DFT results

When MgSr2SO6 (space group Fm-3m) is calculated with SevenNet-0 (machine-learned potential), the polycrystalline longitudinal elastic wave velocity v_l is 7.204 km s⁻¹, the v_t (polycrystal) is 3.980 km s⁻¹ and the Debye temperature from elastic constants is 588.7 K.
We ran r2SCAN on hcp copper and found that its elastic stiffness constant C13 is 100.6 GPa, its elastic stiffness constant C33 is 286.5 GPa, its elastic stiffness constant C44 is 46.08 GPa, its ν_H is 0.350, its polycrystalline longitudinal elastic wave velocity v_l is 5.048 km s⁻¹ and its v_t (polycrystal) is 2.427 km s⁻¹. As measured, Cu (Fm-3m) has a longitudinal speed of sound of 5.01 km/s (298 K) and a transverse speed of sound of 2270 m/s (298 K, rolled). As measured, Cu (phase not stated) has a Poisson's ratio of 0.35 (rolled, annealed).
We ran HSE06+D3 on CB4Cl6O (space group R3m) (remark: doubtful: the result may have an error that comes from the set-up or the analysis) and found that its effective mass of electrons is 2.53 m₀.
We ran MACE-MPA-0 (machine-learned potential) on Ru4PtNi (space group Cm) (Cm order with 50% unlike pairs) and found that its modulus of rigidity (Hill average) is 145.5 GPa, its polycrystalline Young's modulus (Hill) is 376.7 GPa, its maximum zone-centre phonon frequency ω_max of the modelled cell is 219.6 cm-1, its relative energy vs. Amm2 ordering is -14.04 meV/atom, its ν_H is 0.295 and its polycrystalline longitudinal elastic wave velocity v_l is 6.122 km s⁻¹.